Relaxed structures from a DFT study of N on As's site at the B core of the 30° Shockley partial in BAs (F-43m)

They can include metastable forms and reference structures, such as a clean host or a free molecule. Learned potentials proposed many of the starting structures, and made any amorphous part.

The defect in the dipole's cell (As287B288N), relaxed in r2SCAN:
576
Lattice="18.0959 -16.6167 0.8433 17.1672 16.6167 -0.6945 0 0 13.5337" pbc="T T T"
As 10.553 7.953 -0.269
B 12.528 8.639 -0.17
B 24.261 8.634 -0.207
As 12.544 10.725 -0.151
B 14.582 3.106 -0.056
As 14.53 5.178 -0.113
As 20.404 5.175 -0.089
B 16.487 5.865 -0.091
B 22.343 5.872 -0.131
As 16.466 7.937 -0.105
As 22.322 7.933 -0.144
B 18.422 8.623 -0.099
As 18.425 10.694 -0.077
B 14.522 11.4 -0.088
B 20.378 11.38 -0.095
As 18.518 2.412 -0.018
B 20.455 3.108 -0.04
As 14.568 13.476 -0.021
As 20.401 13.451 -0.04
B 16.543 14.167 0.006
As 16.666 -0.352 0.088
B 12.801 0.333 0.078
B 18.596 0.341 0.067
B 26.42 3.023 0.113
B 22.661 -2.401 0.222
As 10.906 -0.386 0.153
B 10.94 -2.471 0.258
As 24.712 -5.847 0.377
B 9.052 -5.303 0.404
As 9.053 -3.283 0.399
As 26.687 -3.005 0.412
As 7.092 -5.94 0.5
B 26.682 -5.122 0.468
B 5.175 -2.477 0.609
As 5.223 -0.374 0.742
B 28.681 -2.332 0.765
B 3.339 0.35 0.828
As 34.768 -0.355 0.97
B 32.852 0.354 1.013
As 3.538 2.434 1.008
As 28.828 -0.214 1.12
B 5.546 3.111 1.083
As 5.591 5.191 1.157
As 29.071 5.182 1.339
B 7.578 5.857 1.319
B 28.757 3.087 1.369
B 25.256 5.924 1.447
B 9.566 8.665 1.387
As 9.648 2.365 1.5
N 27.176 2.57 1.542
As 11.565 5.172 1.495
As 23.328 5.191 1.545
As 13.517 7.947 1.538
As 25.241 7.963 1.456
B 11.609 3.092 1.565
B 23.36 3.122 1.594
As 17.474 5.174 1.611
B 13.531 5.868 1.558
B 19.422 5.863 1.602
As 19.399 7.93 1.589
B 15.484 8.63 1.582
B 21.346 8.617 1.56
As 15.493 10.706 1.606
As 21.343 10.68 1.577
B 17.458 11.392 1.625
As 8.093 -0.564 1.749
As 25.442 -0.211 1.723
B 21.533 0.348 1.726
As 15.58 2.413 1.662
As 21.439 2.419 1.653
B 17.527 3.104 1.661
As 17.495 13.467 1.686
B 19.454 14.16 1.678
B 17.733 -13.473 1.847
As 13.75 -0.361 1.804
As 19.602 -0.35 1.76
B 9.904 0.313 1.811
B 15.681 0.342 1.771
As 15.769 -14.173 1.857
As 17.789 -11.402 1.908
B 19.755 -10.711 1.925
As 19.778 -8.634 1.95
B 15.85 -7.961 1.948
As 15.844 -5.886 1.935
B 17.793 -5.19 1.923
As 17.752 -3.117 1.873
B 13.84 -2.432 1.887
B 19.698 -2.422 1.869
B 13.875 -10.743 1.964
As 13.896 -8.661 1.98
B 21.745 -7.942 1.991
As 21.745 -5.859 1.973
B 11.946 -5.21 1.993
B 23.714 -5.15 2.033
As 11.915 -3.143 1.952
As 23.69 -3.057 1.963
B 25.662 -2.302 2.016
As 25.694 -8.658 2.138
B 10.023 -7.977 2.083
As 10.016 -5.93 2.088
B 8.069 -2.571 2.081
B 27.16 0.895 2.07
As 27.677 -5.849 2.202
B 6.12 -5.259 2.216
As 6.129 -3.205 2.252
B 29.66 -5.177 2.366
As 29.695 -3.089 2.437
B 6.344 0.315 2.412
B 31.702 -2.434 2.519
As 2.378 -0.362 2.502
B 0.459 0.349 2.549
As 31.89 -0.35 2.684
B 30.011 0.352 2.757
As 6.551 2.385 2.768
As 29.986 2.446 2.917
B 26.369 3.193 2.894
B 28.165 5.933 3.04
B 8.575 3.029 3.094
As 8.576 5.14 3.057
As 26.237 5.237 3.08
As 10.553 7.955 3.115
As 24.39 2.456 3.237
B 10.554 5.855 3.15
B 22.35 5.87 3.246
As 22.325 7.932 3.238
B 12.526 8.644 3.213
B 24.27 8.622 3.175
As 12.54 10.732 3.232
As 12.622 2.402 3.306
B 14.577 3.103 3.33
B 20.458 3.106 3.339
As 14.527 5.176 3.271
As 20.409 5.174 3.292
B 16.485 5.864 3.293
As 16.466 7.937 3.278
B 18.423 8.624 3.284
As 18.428 10.696 3.305
B 14.518 11.403 3.299
B 20.384 11.382 3.287
As 20.415 13.455 3.34
As 22.485 -0.332 3.449
B 18.618 0.342 3.446
B 24.366 0.38 3.363
As 18.522 2.413 3.365
As 14.558 13.479 3.368
B 16.533 14.168 3.394
As 18.688 -14.177 3.524
B 14.783 -13.465 3.549
B 20.668 -13.478 3.55
As 16.684 -0.351 3.468
B 12.742 0.333 3.482
As 14.861 -11.402 3.629
As 20.727 -11.404 3.617
B 16.817 -10.711 3.608
As 16.835 -8.64 3.633
B 18.792 -7.947 3.636
As 18.784 -5.875 3.623
B 14.869 -5.191 3.627
B 20.74 -5.181 3.644
As 14.829 -3.122 3.58
As 20.7 -3.11 3.585
B 10.927 -2.459 3.645
B 16.765 -2.423 3.553
B 22.648 -2.398 3.606
As 10.81 -0.393 3.558
B 22.705 -10.722 3.679
As 11.003 -8.647 3.75
As 22.731 -8.637 3.699
B 12.941 -7.952 3.683
As 12.931 -5.891 3.672
B 24.706 -7.947 3.794
As 24.715 -5.847 3.759
B 9.028 -5.239 3.794
B 26.689 -5.131 3.846
As 9.015 -3.172 3.792
As 26.71 -3.022 3.791
As 7.091 -5.938 3.887
B 27.245 0.654 3.919
B 5.205 -2.482 3.991
B 28.73 -2.382 4.129
As 5.338 -0.394 4.101
B 3.409 0.34 4.182
As 34.737 -0.354 4.377
As 28.96 -0.307 4.381
B 32.811 0.351 4.423
As 3.551 2.428 4.381
B 5.552 3.105 4.455
As 5.595 5.188 4.534
As 27.231 2.552 4.675
B 29.141 3.204 4.665
As 29.145 5.246 4.701
B 7.58 5.855 4.7
B 25.271 5.862 4.833
As 25.253 7.93 4.839
B 9.564 8.665 4.772
As 9.621 2.355 4.89
As 11.559 5.166 4.88
As 23.332 5.186 4.929
B 13.528 5.864 4.941
As 13.516 7.944 4.92
B 21.346 8.614 4.942
As 25.539 -0.249 4.976
As 15.584 2.413 5.044
As 21.461 2.42 5.027
B 11.597 3.083 4.951
B 17.528 3.104 5.043
B 23.402 3.129 4.957
As 17.476 5.174 4.994
B 19.424 5.862 4.983
As 19.399 7.929 4.971
B 15.484 8.628 4.965
As 15.495 10.703 4.987
As 21.34 10.676 4.963
B 17.46 11.39 5.007
B 15.692 0.342 5.141
B 21.525 0.35 5.131
As 17.5 13.464 5.065
B 19.46 14.159 5.056
As 15.741 -14.175 5.231
B 17.716 -13.474 5.225
As 13.767 -0.36 5.168
As 19.598 -0.347 5.161
B 9.796 0.3 5.249
As 17.783 -11.403 5.291
B 13.914 -10.691 5.342
B 19.75 -10.711 5.308
As 19.775 -8.635 5.333
B 15.865 -7.942 5.331
As 15.852 -5.875 5.32
B 17.798 -5.183 5.307
As 11.918 -3.146 5.327
As 17.755 -3.112 5.258
As 23.689 -3.068 5.337
B 13.843 -2.433 5.265
B 19.699 -2.418 5.255
As 13.921 -8.632 5.362
B 21.743 -7.944 5.374
As 21.743 -5.862 5.355
B 11.948 -5.214 5.37
B 23.711 -5.157 5.413
B 25.656 -2.323 5.371
As 25.693 -8.659 5.52
B 10.026 -7.985 5.454
As 10.017 -5.937 5.452
B 8.043 -2.565 5.549
As 27.674 -5.848 5.589
B 6.115 -5.266 5.605
As 6.116 -3.215 5.653
B 29.656 -5.181 5.76
As 29.69 -3.095 5.839
B 31.686 -2.432 5.913
As 8.033 -0.56 5.913
As 2.408 -0.363 5.861
B 0.488 0.349 5.911
B 6.23 0.332 5.853
As 31.788 -0.341 6.101
B 29.833 0.388 6.182
As 6.523 2.396 6.163
As 30.023 2.466 6.331
As 8.571 5.141 6.443
B 28.177 5.91 6.425
B 8.564 3.034 6.482
B 26.273 3.128 6.508
As 26.249 5.196 6.514
B 10.551 5.854 6.534
As 10.552 7.952 6.498
B 22.349 5.867 6.63
As 22.325 7.927 6.62
B 12.528 8.637 6.596
B 24.27 8.612 6.552
As 12.544 10.722 6.614
B 24.527 0.388 6.725
As 12.633 2.404 6.686
As 18.525 2.413 6.746
As 24.362 2.444 6.655
B 14.584 3.106 6.712
B 20.467 3.107 6.718
As 14.53 5.179 6.654
As 20.409 5.174 6.675
B 16.488 5.865 6.677
As 16.467 7.937 6.663
B 18.424 8.622 6.668
As 18.426 10.693 6.69
B 14.522 11.399 6.679
B 20.379 11.378 6.672
As 20.401 13.45 6.726
As 14.568 13.474 6.745
As 22.57 -0.333 6.814
B 12.801 0.333 6.845
B 18.601 0.342 6.832
B 16.543 14.166 6.772
As 18.692 -14.177 6.898
B 20.672 -13.48 6.924
B 16.761 -2.422 6.937
As 10.906 -0.387 6.92
As 16.669 -0.351 6.854
B 14.814 -13.472 6.965
As 14.865 -11.4 7.017
As 20.728 -11.406 6.996
B 16.819 -10.709 6.995
As 16.838 -8.637 7.018
B 18.794 -7.946 7.021
As 18.787 -5.872 7.007
B 14.866 -5.189 7.011
B 20.744 -5.18 7.027
As 14.825 -3.12 6.965
As 20.706 -3.105 6.967
B 10.94 -2.473 7.025
B 22.662 -2.403 6.986
B 22.707 -10.727 7.059
As 11 -8.651 7.133
As 22.731 -8.64 7.081
B 12.942 -7.953 7.068
As 12.927 -5.89 7.058
As 24.71 -5.85 7.143
B 24.704 -7.95 7.177
B 9.054 -5.306 7.171
B 26.682 -5.125 7.232
As 9.053 -3.285 7.166
As 26.689 -3.01 7.18
As 7.097 -5.954 7.263
B 5.175 -2.48 7.377
B 28.708 -2.372 7.536
As 5.223 -0.375 7.509
B 3.337 0.349 7.593
As 34.765 -0.356 7.734
B 32.847 0.353 7.778
As 3.533 2.433 7.773
B 5.542 3.111 7.849
As 28.848 -0.294 7.916
As 5.589 5.19 7.923
B 29.113 3.184 8.076
As 29.137 5.232 8.1
B 7.576 5.856 8.086
B 25.261 5.899 8.224
As 25.246 7.947 8.226
B 9.564 8.663 8.154
As 9.647 2.365 8.267
As 27.186 2.522 8.277
B 11.609 3.092 8.332
As 11.564 5.172 8.262
As 23.33 5.188 8.314
B 13.531 5.868 8.325
As 13.517 7.947 8.306
B 15.484 8.63 8.349
B 21.351 8.612 8.327
As 21.345 10.676 8.344
As 15.587 2.413 8.43
As 21.451 2.419 8.417
B 17.538 3.104 8.43
B 23.375 3.125 8.36
As 17.479 5.173 8.379
B 19.428 5.86 8.369
As 19.402 7.927 8.356
As 15.494 10.705 8.373
B 17.458 11.391 8.392
B 19.454 14.159 8.445
As 8.092 -0.566 8.516
As 19.608 -0.348 8.526
As 25.403 -0.291 8.514
B 15.683 0.342 8.537
B 21.541 0.349 8.493
As 17.495 13.466 8.453
As 15.783 -14.174 8.623
B 17.74 -13.475 8.612
As 17.756 -3.113 8.639
B 19.701 -2.419 8.635
As 13.752 -0.36 8.571
B 9.903 0.312 8.578
As 17.79 -11.403 8.675
B 13.911 -10.698 8.731
B 19.754 -10.713 8.691
As 13.919 -8.637 8.747
As 19.776 -8.638 8.717
B 15.864 -7.944 8.715
As 15.851 -5.877 8.702
As 21.737 -5.87 8.739
B 17.798 -5.184 8.689
As 11.915 -3.144 8.719
As 23.67 -3.09 8.728
B 13.841 -2.432 8.654
B 21.741 -7.949 8.758
B 11.947 -5.212 8.761
B 23.7 -5.171 8.8
B 8.069 -2.573 8.848
B 25.622 -2.355 8.782
As 25.692 -8.66 8.904
B 10.026 -7.984 8.851
As 10.017 -5.935 8.856
As 27.676 -5.852 8.97
B 6.124 -5.27 8.982
As 6.131 -3.212 9.018
B 27.17 0.571 8.952
B 29.664 -5.192 9.138
As 29.705 -3.114 9.21
B 6.343 0.315 9.178
B 31.708 -2.441 9.289
As 2.378 -0.362 9.268
B 0.459 0.348 9.314
As 31.9 -0.356 9.457
B 30.025 0.348 9.535
As 6.549 2.385 9.534
As 30.075 2.45 9.706
As 8.576 5.14 9.824
B 28.169 5.917 9.816
B 8.574 3.029 9.86
As 26.214 5.272 9.922
B 10.553 5.855 9.917
As 10.552 7.955 9.883
B 26.217 3.268 9.973
As 14.528 5.176 10.037
B 22.356 5.865 10.021
As 16.467 7.936 10.045
As 22.328 7.928 10.009
B 12.527 8.641 9.983
B 24.276 8.607 9.951
As 12.541 10.729 10.005
As 12.623 2.402 10.072
As 18.536 2.413 10.138
As 24.34 2.452 10.063
B 14.579 3.103 10.096
B 20.481 3.105 10.118
As 20.415 5.173 10.063
B 16.487 5.864 10.06
B 18.424 8.623 10.05
As 18.429 10.695 10.072
B 14.519 11.401 10.068
B 20.384 11.381 10.053
As 14.561 13.476 10.138
As 20.416 13.455 10.106
As 16.687 -0.35 10.234
As 22.48 -0.338 10.224
B 12.743 0.333 10.249
B 18.622 0.342 10.213
B 24.364 0.364 10.155
B 16.536 14.167 10.163
As 18.685 -14.178 10.296
B 14.839 -13.466 10.345
B 20.665 -13.479 10.32
As 14.83 -3.121 10.348
B 16.766 -2.422 10.32
As 10.81 -0.394 10.325
As 14.874 -11.398 10.402
As 20.725 -11.405 10.385
B 16.823 -10.708 10.379
B 22.704 -10.724 10.446
As 16.839 -8.637 10.402
B 18.793 -7.947 10.405
As 12.932 -5.891 10.441
As 18.783 -5.875 10.391
B 14.87 -5.19 10.394
B 20.738 -5.185 10.411
As 20.696 -3.113 10.354
B 10.927 -2.46 10.412
B 22.643 -2.408 10.374
As 11.005 -8.656 10.519
As 22.729 -8.64 10.467
B 12.944 -7.953 10.452
As 24.711 -5.854 10.526
B 24.704 -7.951 10.562
B 9.029 -5.242 10.561
B 26.687 -5.136 10.614
As 9.015 -3.174 10.558
As 26.702 -3.031 10.559
As 7.094 -5.946 10.656
B 5.205 -2.483 10.755
B 27.235 0.559 10.778
B 28.737 -2.395 10.894
As 5.338 -0.394 10.866
B 3.409 0.34 10.948
As 34.745 -0.355 11.145
As 3.551 2.427 11.15
As 28.991 -0.329 11.174
B 32.824 0.35 11.194
B 5.552 3.105 11.222
As 5.595 5.188 11.302
B 29.13 3.183 11.426
As 29.139 5.229 11.478
B 7.58 5.855 11.468
B 9.564 8.666 11.541
As 27.23 2.481 11.591
As 11.559 5.166 11.646
As 25.252 7.936 11.641
As 9.621 2.356 11.656
B 11.597 3.083 11.716
As 23.335 5.187 11.715
B 13.528 5.863 11.708
B 25.269 5.872 11.656
As 13.516 7.943 11.689
As 19.399 7.929 11.738
B 15.484 8.627 11.732
B 21.345 8.615 11.71
As 21.34 10.676 11.729
As 25.524 -0.283 11.774
As 15.585 2.413 11.809
As 21.472 2.419 11.83
B 17.53 3.104 11.81
B 23.42 3.128 11.781
As 17.476 5.174 11.76
B 19.424 5.861 11.751
As 15.496 10.703 11.755
B 17.461 11.39 11.774
As 17.501 13.465 11.832
B 19.461 14.159 11.823
As 13.768 -0.36 11.935
As 19.595 -0.347 11.931
B 15.692 0.341 11.907
B 21.522 0.347 11.906
As 15.751 -14.176 12.028
B 17.722 -13.475 12.011
As 17.754 -3.114 12.026
B 13.843 -2.433 12.032
B 19.698 -2.419 12.024
B 9.797 0.301 12.015
As 17.784 -11.404 12.064
B 13.909 -10.699 12.112
B 19.75 -10.712 12.078
As 13.918 -8.638 12.131
As 19.774 -8.636 12.102
B 15.863 -7.945 12.099
B 21.741 -7.947 12.143
As 15.85 -5.878 12.088
As 21.74 -5.867 12.123
B 11.948 -5.214 12.139
B 17.796 -5.185 12.075
As 11.919 -3.146 12.095
As 23.68 -3.081 12.107
B 25.643 -2.344 12.145
B 10.025 -7.986 12.225
As 10.018 -5.937 12.22
B 23.706 -5.165 12.181
As 25.693 -8.659 12.288
B 8.043 -2.564 12.315
As 27.673 -5.847 12.359
B 6.115 -5.264 12.37
As 6.116 -3.214 12.418
B 29.655 -5.178 12.533
As 29.687 -3.087 12.612
As 2.41 -0.363 12.629
B 6.23 0.333 12.619
B 31.688 -2.43 12.681
As 8.033 -0.56 12.679
B 0.492 0.349 12.681
As 31.808 -0.339 12.869
B 29.865 0.379 12.946
As 6.525 2.396 12.929
As 29.945 2.454 13.13
B 8.565 3.034 13.248
As 8.572 5.141 13.21
B 28.169 5.914 13.199
As 26.27 5.153 13.338
B 10.552 5.854 13.301
B 24.509 0.379 13.501
As 12.632 2.404 13.452
As 24.422 2.431 13.496
As 22.561 -0.335 13.585
As 18.7 -14.177 13.674
B 20.677 -13.48 13.696
As 14.823 -3.122 13.732
As 20.706 -3.106 13.737
B 16.759 -2.424 13.704
B 14.771 -13.473 13.76
As 14.852 -11.408 13.79
As 20.73 -11.405 13.765
B 16.812 -10.714 13.766
B 22.708 -10.725 13.828
As 16.833 -8.642 13.786
As 22.732 -8.639 13.849
B 12.937 -7.956 13.835
B 18.791 -7.948 13.789
As 12.925 -5.893 13.826
As 18.785 -5.874 13.775
B 14.864 -5.192 13.779
B 20.743 -5.18 13.795
As 10.997 -8.652 13.902
B 24.705 -7.947 13.946
